{"formula": "a-In–Ga–Zn–O with cation ratio In:Ga:Zn = 2:1:1", "case": "O atom (bonded to 2 In and 2 Zn; 2.74 Å from the defect) at an O vacancy (charge +2; the missing O was bonded to 2 In and 1 Zn; nearest metals In at 2.2 Å, Zn at 2.4 Å, In at 2.4 Å, In at 3.1 Å and Zn at 3.2 Å)", "xc": "HSE06 on r2SCAN geometries", "remark": "such values missed their lab check; a learned potential made the glass", "quadrupole coupling C_Q of ¹⁷O [MHz]": -3.20}
{"formula": "amorphous InGaO_x (In/Ga = 1/1)", "case": "O atom (bonded to 2 In and 1 Ga; 2.61 Å from the defect) at an O vacancy holding one H (charge -1; as H on metal; the missing O was bonded to 1 In and 2 Ga; nearest metals In at 1.5 Å, Ga at 1.7 Å, Ga at 2.7 Å, Ga at 3.5 Å and In at 3.7 Å)", "xc": "r²SCAN", "remark": "such values missed their lab check; a learned potential made the glass; metals trap two of the electrons, and in HSE06 such forms are almost never as stable as charge +1", "quadrupole coupling C_Q of ¹⁷O [MHz]": 4.34, "field-gradient asymmetry η": 0.81}
{"formula": "low-density amorphous structure of InGaZnO₄ at 4.75 grams per cubic centimetre", "case": "O atom (bonded to 1 In and 2 Ga; 2.76 Å from the defect) at an O vacancy holding one H (charge -1; as H on metal; the missing O was bonded to 1 Ga and 3 Zn; nearest metals Ga at 1.7 Å, Zn at 1.8 Å, Zn at 2.1 Å, Ga at 3.7 Å and In at 3.7 Å)", "xc": "LAK on r2SCAN geometries", "remark": "such values missed their lab check; a learned potential made the glass; it may ionize in a larger cell; metals trap two of the electrons, and in HSE06 such forms are almost never as stable as charge +1", "quadrupole coupling C_Q of ¹⁷O [MHz]": 4.07}
{"formula": "amorphous In-Ga-Zn oxide (In:Ga:Zn = 1:1:2)", "case": "O atom (bonded to 1 In and 2 Zn at 1.82 to 2.05 Å), defect-free, quenched sample 4", "xc": "HSE06 on r2SCAN geometries", "remark": "such values missed their lab check; a learned potential made the glass", "quadrupole coupling C_Q of ¹⁷O [MHz]": 5.26}
{"formula": "amorphous In-Ga-Zn oxide (In:Ga:Zn = 1:3:6)", "case": "O atom (bonded to 1 Ga and 3 Zn; 3.90 Å from the defect) at interstitial H (charge +1; as a hydroxyl; nearest metals Zn at 2.5 Å, Zn at 2.5 Å, Zn at 2.5 Å, In at 2.6 Å and Zn at 3.1 Å)", "xc": "r²SCAN", "remark": "such values missed their lab check; a learned potential made the glass", "quadrupole coupling C_Q of ¹⁷O [MHz]": 3.94, "field-gradient asymmetry η": 0.14}
{"formula": "amorphous In-Ga-Zn oxide (In:Ga:Zn = 2:1:2)", "case": "O atom (bonded to 2 In, 1 Ga and 1 Zn at 2.02 to 2.12 Å), defect-free, quenched sample 2", "xc": "r2SCAN with semicore states", "remark": "such values missed their lab check; a learned potential made the glass", "quadrupole coupling C_Q of ¹⁷O [MHz]": -1.29}
{"formula": "amorphous In-Ga-Zn oxide (In:Ga:Zn = 5:1:3)", "case": "O atom (bonded to 3 In; 3.94 Å from the defect) at an O vacancy holding two H (charge 0; as two H on metals; the missing O was bonded to 2 In and 1 Zn; nearest metals In at 2.1 Å, In at 2.1 Å, Zn at 2.2 Å, In at 3.2 Å and Zn at 3.2 Å)", "xc": "LAK on r2SCAN geometries", "remark": "such values missed their lab check; a learned potential made the glass", "quadrupole coupling C_Q of ¹⁷O [MHz]": 2.10}
{"formula": "a-In–Ga–Zn–O with cation ratio In:Ga:Zn = 1:1:4", "case": "O atom (bonded to 3 In and 1 Zn; 2.93 Å from the defect) at interstitial H (charge -1; as H on metal; nearest metals In at 1.8 Å, In at 2.0 Å, Zn at 3.0 Å, Zn at 3.0 Å and Zn at 3.2 Å)", "xc": "HSE06 on r2SCAN geometries", "remark": "such values missed their lab check; a learned potential made the glass; usually not the lowest form at this charge; includes a lasting rearrangement of the glass", "quadrupole coupling C_Q of ¹⁷O [MHz]": -3.10}